Simulation summary

According to DFT-r2SCAN, orthorhombic Na3Sn (Immm, no. 71) has an atomic volume of 27.6 Å^3/atom.